{"formula": "Mg4CBr4", "sg": "I4/mmm, #139", "case": "at 1.5 GPa", "xc": "GLLB-SC", "calculated E_gap [eV]": 2.8}